First-principles data

At the hybrid DFT (HSE06) level, YCr₂AlO₆ in R3, No. 146 (R3 order with 100% unlike pairs) shows a unit cell dimension a of 5.123 Å, a c-axis length of 13.61 Å, a theoretical density of 5.086 g cm⁻³ and an average nearest-neighbor distance of 1.964 Å.
At the hybrid DFT (HSE06) level, BaLa₂PdO₅ in P4/mbm, No. 127 shows a unit cell dimension a of 6.866 Å, a c-axis length of 5.925 Å, a theoretical density of 7.153 g cm⁻³ and an average nearest-neighbor distance of 2.240 Å.
According to DFT (r2SCAN), W₆Mo₃Cr₃C₇N₅ in P1, No. 1 has a unit cell dimension a of 4.924 Å, a b lattice parameter of 4.925 Å, a c-axis length of 11.15 Å, a theoretical density of 12.06 g cm⁻³, an average nearest-neighbor distance of 2.112 Å and a shortest W–X distance (X in the first shell) of 2.137 Å.
At the HSE06+D3 level, Mo₃S₄Se₂ in Cm, No. 8 (+3% biaxial strain in the (001) plane) shows a unit cell dimension a of 16.12 Å, a b lattice parameter of 3.274 Å, a c-axis length of 7.180 Å, a theoretical density of 5.566 g cm⁻³, an average nearest-neighbor distance of 2.400 Å and a shortest Mo–X distance (X in the first shell) of 2.364 Å.
According to DFT (PBEsol), RhNi₄ in I4/mmm, No. 139 has a unit cell dimension a of 2.533 Å, a c-axis length of 17.36 Å, a theoretical density of 10.07 g cm⁻³ and an average nearest-neighbor distance of 2.463 Å.
According to DFT (PBEsol), CoNi5O8 in F-43m (+2% biaxial strain in the (111) plane) (remark: doubtful) has a unit cell dimension a of 8.091 Å, a theoretical density of 6.030 g cm⁻³, an average nearest-neighbor distance of 1.897 Å, a shortest Ni–X distance (X in the first shell) of 1.876 Å, a d_max from Ni to its first coordination shell of 1.964 Å and a strain along the (111) plane normal of -2.082 %.
At the DFT (r2SCAN) level, PbZnTe₂ in R3̄m, No. 166 (at 1.5 GPa) shows a unit cell dimension a of 4.252 Å, a c-axis length of 21.45 Å, a theoretical density of 7.828 g cm⁻³, an average nearest-neighbor distance of 2.966 Å, a shortest Te–X distance (X in the first shell) of 2.888 Å and a d_max from Te to its first coordination shell of 3.201 Å.
According to DFT (r2SCAN), TiNi4Au in F-43m (at 5 GPa) has a unit cell dimension a of 6.597 Å, a theoretical density of 11.10 g cm⁻³, an average nearest-neighbor distance of 2.466 Å, a shortest Ti–X distance (X in the first shell) of 2.735 Å, a d_max from Ti to its first coordination shell of 2.856 Å and a ΔV/V0 of -2.228 %.
According to DFT (r2SCAN), ordered Hf₀.₂₅Zr₀.₇₅TiGe in Amm2, No. 38 (-1.2% biaxial strain in the (010) plane) has a unit cell dimension a of 5.314 Å, a b lattice parameter of 5.426 Å, a c-axis length of 14.74 Å, a theoretical density of 7.300 g cm⁻³, an average nearest-neighbor distance of 2.702 Å and a shortest Hf–X distance (X in the first shell) of 2.745 Å.
At the DFT (r2SCAN) level, Sr₄Au₃Sb in I4/mmm, No. 139 (+2% biaxial strain in the (001) plane) shows a unit cell dimension a of 5.610 Å, a c-axis length of 15.21 Å, a theoretical density of 7.377 g cm⁻³, an average nearest-neighbor distance of 3.340 Å, a shortest Sb–X distance (X in the first shell) of 3.412 Å and a d_max from Sb to its first coordination shell of 3.412 Å.
At the DFT (r2SCAN) level, Sr in Im-3m (+1.5% biaxial strain in the (111) plane) shows a unit cell dimension a of 4.854 Å, a theoretical density of 2.545 g cm⁻³, an average nearest-neighbor distance of 4.152 Å, a shortest Sr–X distance (X in the first shell) of 4.152 Å, a d_max from Sr to its first coordination shell of 4.221 Å and a strain along the (111) plane normal of -0.368 %. As measured, unstrained Sr (γ, bcc, Im-3m) has a density of 2.52 g/cm³ (high-temperature phase, actual measurement temperature unclear). As measured, unstrained Sr (γ, cI2, Im-3m) has a = 4.85 Å.
At the DFT (r2SCAN) level, Ba3Ag3AlCd2Ge6 in F222 shows a unit cell dimension a of 6.504 Å, a b lattice parameter of 11.11 Å, a c-axis length of 19.52 Å, a theoretical density of 6.703 g cm⁻³ and an average nearest-neighbor distance of 2.815 Å.
According to DFT (PBEsol), MnAuAg in I4mm, No. 107 has a unit cell dimension a of 3.321 Å, a c-axis length of 8.667 Å, a theoretical density of 12.50 g cm⁻³ and an average nearest-neighbor distance of 2.726 Å.
At the DFT (r2SCAN) level, Ca₂Sn₃O₈ in C2/m, No. 12 shows a unit cell dimension a of 11.39 Å, a b lattice parameter of 6.364 Å, a c-axis length of 5.347 Å, a theoretical density of 5.166 g cm⁻³, an average nearest-neighbor distance of 2.103 Å and a β (conventional cell) of 110.6 degrees.
According to DFT (r2SCAN), MgPb₂Sn₃Te₅Se in Cm, No. 8 has a unit cell dimension a of 19.64 Å, a b lattice parameter of 4.472 Å, a c-axis length of 9.071 Å, a theoretical density of 6.519 g cm⁻³, an average nearest-neighbor distance of 2.978 Å and a β (conventional cell) of 104.8 degrees.
At the DFT (PBEsol) level, FeGa₂Al₆ in P6̄2m, No. 189 (spins up-up-down) shows a unit cell dimension a of 6.996 Å, a c-axis length of 3.268 Å, a theoretical density of 4.282 g cm⁻³ and an average nearest-neighbor distance of 2.512 Å.